First-principles data

Task: estimate the r2SCAN+rVV10 result for a surface Ni atom (bonded to 4 Si, and to 2 C of the adsorbate; 0.3 Å above the adsorbate-free surface's top heavy atom) beside intact adsorbed pyrrole on bare NiSi(010), in the setting Pnma, whose b is the shortest axis (coverage 0.89 per nm²) (remark: the thin slab distorts; the surface is metastable, as it has a lower form).
Answer: shortest bond length Ni-Si 2.27 Å, longest bond length Ni-Si 2.39 Å, shortest bond length Ni-C (to the adsorbate) 2.05 Å and longest bond length Ni-C (to the adsorbate) 2.17 Å